Computed values

Task: estimate the DFT-PBEsol result for the Al$_\text{Ga}^{0}$ defect (site 3 of 3) in AlGa$_8$Sc$_2$ in P4/mmm (44-atom simulation cell, with respect to the elemental phases).
Answer: formation energy 0.13 eV

Task: estimate the DFT (r2SCAN) result for the v$_\text{Cd}^{0}$ defect in Pd$_3$CdO$_4$ in Pm-3n (32-atom simulation cell, with respect to the elemental phases).
Answer: formation energy 1.69 eV

Task: estimate the DFT (r2SCAN) result for the v$_\text{Bi}^{0}$ defect in BiCd$_2$YO$_6$ in R3 (40-atom simulation cell, with respect to the elemental phases).
Answer: formation energy 11.30 eV

Q: What does r2SCAN+rVV10 give for a neutral Al-on-Hf antisite in Hf2PdNi3Al2 in P-4m2 (32-atom cell, from the pure elements)?
A: The formation energy is 0.43 eV.

Task: estimate the PET-OMAD-S (machine-learned potential) result for the v$_\text{C}^{0}$ defect in AuTi$_3$C in Pm-3m (40-atom simulation cell, with respect to the elemental phases).
Answer: formation energy 2.62 eV

Q: What does DFT (LDA) give for the Sb$_\text{As}^{0}$ defect in Al$_2$In$_2$AsSb$_3$ in P1 (32-atom simulation cell, with respect to the elemental phases) (remark: doubtful: it includes the strain energy of another functional's geometry)?
A: The formation energy is 0.09 eV.

Task: estimate the PET-OMat-S (machine-learned potential) result for the N$_\text{B}^{0}$ defect in Ga$_3$BN$_2$As$_2$ in Cm (32-atom simulation cell, with respect to the elemental phases).
Answer: formation energy 3.48 eV

Task: estimate the DFT (r2SCAN) result for the Ar$_\text{i}^{0}$ defect in RuY$_6$I$_{10}$ in P-1 (34-atom simulation cell, with respect to the elemental phases).
Answer: formation energy 1.02 eV

Task: estimate the DFT (LDA) result for the Al$_\text{Sc}^{0}$ defect (6-fold site) in AlSc$_3$O$_6$ in C2/m (40-atom simulation cell, with respect to the elemental phases) (remark: doubtful: it includes the strain energy of another functional's geometry).
Answer: formation energy 1.53 eV

Q: What does DFT (r2SCAN) give for the Ga$_\text{i}^{0}$ defect in GaZn$_3$Cu$_4$La$_2$ in P-4m2 (30-atom simulation cell, with respect to the elemental phases)?
A: The formation energy is 0.40 eV.

Q: What does DFT (LDA) give for the Tl$_\text{Al}^{0}$ defect in AlTl$_2$NaF$_6$ in Fm-3m (40-atom simulation cell, with respect to the elemental phases) (remark: doubtful: it includes the strain energy of another functional's geometry)?
A: The formation energy is 7.71 eV.

Q: What does PET-OMAD-S (machine-learned potential) give for the Se$_\text{P}^{0}$ defect in GaY$_8$P$_3$Se$_4$ in R-3m (32-atom simulation cell, with respect to the elemental phases)?
A: The formation energy is -0.38 eV.